First-principles data

formula, symmetry, method, calculated band gap [eV]
BaMnTeO6, P-31c, hybrid DFT (HSE06), 4.29